Simulation summary

When MnNi4Zn in P-1, triclinic is calculated with r²SCAN, the magnetisation μ_0M is 0.98 T and the degree of spin polarisation at the Fermi energy is -48 %.
When Sc2Ir5B2P in P4/mbm, tetragonal is calculated with r²SCAN, the mean net atomic charge of Sc from Bader analysis is 1.68 e, the mean net atomic charge of Ir from Bader analysis is -0.65 e, the mean net atomic charge of B from Bader analysis is 0.00 e and the mean net atomic charge of P from Bader analysis is -0.15 e.
When ScNi4Cu2 in I4/mmm, tetragonal is calculated with r²SCAN, the imaginary part of the interband dielectric function at 0.5 eV is 101, the imaginary part of the interband dielectric function at 0.75 eV is 58, the imaginary part of the interband dielectric function at 1 eV is 51, the imaginary part of the interband dielectric function at 1.25 eV is 44, the imaginary part of the interband dielectric function at 1.5 eV is 33 and the imaginary part of the interband dielectric function at 2 eV is 25.
When Y5Al2Bi2 in Cmce, orthorhombic is calculated with r²SCAN+rVV10, the 4d orbital population per Y atom (occupied states) is 2.0, the Y 4d-band center vs. E_F (occupied states) is -1.92 eV, the 3p orbital population per Al atom (occupied states) is 2.6, the Al 3p-band center vs. E_F (occupied states) is -1.64 eV, the 6s orbital population per Bi atom (occupied states) is 1.6 and the Bi 6s-band center vs. E_F (occupied states) is -11.19 eV.
We ran r²SCAN+rVV10 on C17H10N2O4 in P-1, triclinic and found that its 2p orbital population per C atom (occupied states) is 2.6, its occupied C 2p band center relative to the valence band maximum is -4.58 eV, its 1s orbital population per H atom (occupied states) is 0.7, its occupied H 1s band center relative to the valence band maximum is -5.13 eV, its 2p orbital population per O atom (occupied states) is 4.6 and its occupied O 2p band center relative to the valence band maximum is -2.91 eV.
When C14H14Cl2N4Pb in P2/c is calculated with r²SCAN+rVV10, the 2p orbital population per N atom (occupied states) is 3.5, the occupied N 2p band center relative to the valence band maximum is -4.09 eV, the 1s orbital population per H atom (occupied states) is 0.7, the occupied H 1s band center relative to the valence band maximum is -5.66 eV, the 3p orbital population per Cl atom (occupied states) is 5.5 and the occupied Cl 3p band center relative to the valence band maximum is -1.80 eV.
When Ba2Pd4InGe3 in P-4m2, tetragonal is calculated with r²SCAN, the barium electric field gradient (V_zz) is -1.82 ×10²¹ V/m², the η of the EFG at Ba is 0.28, the absolute value of the nuclear quadrupole coupling constant of barium is 10.4 MHz, the highest nuclear quadrupole resonance frequency of barium is 5.25 MHz, the indium electric field gradient (V_zz) is -1.76 ×10²¹ V/m² and the η of the EFG at In is 0.00.
When SrAlSiH in P3m1, trigonal is calculated with r²SCAN shifted to the HSE06 gap, the calculated absorption onset relative to the band gap is 0.58 eV, the direct optical absorption onset E_onset at 10 μm⁻¹ is 2.11 eV, the direct-transition absorption coefficient α(589 nm) is 10 per μm and the theoretical maximum power conversion efficiency of a 0.5 μm thick solar cell from direct absorption is 16.5 %.
When LaMgCu2Zn in I-4m2 is calculated with r²SCAN, the L* is 84, the CIELAB a* is -6, the CIELAB b* (+ yellow, − blue) is 11 and the chroma (C*_ab) is 13.
We ran r²SCAN+U on Pb2VOF6 in C2/c, monoclinic and found that its modulus of elasticity in shear is 19.2 GPa, its modulus of elasticity in tension is 51.4 GPa, its Poisson coefficient is 0.34, its density ρ is 6.72 g/cc, its incompressibility K is 50.6 GPa and its universal anisotropy factor A_U is 0.47.
We ran r²SCAN on Ag5(BF4)2F4 in P-1, triclinic and found that its electron DOS mass m_de is 19 m0, its effective DOS N_c (T = 300 K) is 2.1e+21 cm^-3, its energy difference from the first conduction band to the next with the same spin is 1.62 eV, its m_h* is 15 m0, its hole DOS effective mass is 9.8 m0 and its effective density of states for holes at T = 300 K is 7.7e+20 cm^-3.
We ran r²SCAN+U on hexagonal YFeO3 in P63cm, hexagonal and found that its electron DOS mass m_de is 16 m0, its effective DOS N_c (T = 300 K) is 1.6e+21 cm^-3, its energy difference from the first conduction band to the next with the same spin is 0.00 eV, its m_h* is 4.2 m0, its hole DOS effective mass is 12 m0 and its effective density of states for holes at T = 300 K is 9.9e+20 cm^-3.
We ran r²SCAN on HfRuSn in Pnma, orthorhombic and found that its mean Bader atomic volume of hafnium is 15.0 Å3, its mean Bader atomic volume of ruthenium is 21.0 Å3 and its mean Bader atomic volume of tin is 21.4 Å3.
We ran r²SCAN on Ba2CuGe2Si in Fmmm, orthorhombic and found that its L* is 71, its CIELAB a* is -1, its CIELAB b* (+ yellow, − blue) is 3 and its chroma (C*_ab) is 4.
When BaTc2F11 in I4/mcm, tetragonal is calculated with r²SCAN, the mean Bader atomic volume of barium is 25.0 Å3, the mean Bader atomic volume of technetium is 9.9 Å3 and the mean Bader atomic volume of fluorine is 15.3 Å3.
When Cs2WO4 in Pnma, orthorhombic is calculated with r²SCAN, the electron DOS mass m_de is 0.55 m0, the effective DOS N_c (T = 300 K) is 1e+19 cm^-3, the splitting between the lowest and second-lowest conduction bands is 0.19 eV, the m_h* is 15 m0, the hole DOS effective mass is 15 m0 and the effective density of states for holes at T = 300 K is 1.5e+21 cm^-3.
We ran r²SCAN+rVV10 on C15H14BrNO in P1 and found that its calculated minimum direct energy gap is 2.36 eV.
When CaY4Al5 in P4/mmm is calculated with r²SCAN, the real relative permittivity (n² − k²) at 633 nm is -1.3 and the imaginary part of the dielectric function at 633 nm is 29.
We ran r²SCAN on Ra2CuScO4 in P4/mmm and found that its mean Bader atomic volume of radium is 27.6 Å3, its mean Bader atomic volume of copper is 21.4 Å3, its mean Bader atomic volume of scandium is 8.3 Å3 and its mean Bader atomic volume of oxygen is 14.0 Å3.
We ran r²SCAN+rVV10 on Y2ZrS5 in Cmcm, orthorhombic and found that its density ρ is 3.32 g/cc.
When RbBe4(BO3)3 in Pnma, orthorhombic is calculated with r²SCAN+SOC, the VB spin splitting is 0.00 meV, the linear spin-splitting coefficient for holes is 0.00 eV Å, the energy separation of the spin-split conduction bands is 0.00 meV and the spin-splitting coefficient α for conduction electrons is 0.00 eV Å.
We ran r²SCAN on Ba2Ga2Sn3 in C2/m, monoclinic and found that its L* is 80, its CIELAB a* is -4, its CIELAB b* (+ yellow, − blue) is 2 and its chroma (C*_ab) is 4.
We ran r²SCAN on Sr2Rh4Sn3Sb in P-4m2, tetragonal and found that its volume-normalized absorption cross section of a small nanosphere in water (400–700 nm) is 28 μm²/μm³ and its volume-normalized absorption cross section of a small nanosphere in water (700–1350 nm) is 5.3 μm²/μm³.
We ran r²SCAN on BaIn2(P2O7)2 in C2/c, monoclinic and found that its elastic constant C11 is 160 GPa, its elastic constant C12 is 30.0 GPa, its elastic constant C13 is 35.0 GPa, its elastic constant C22 is 105 GPa, its elastic constant C23 is 23.5 GPa and its elastic constant C33 is 98.1 GPa.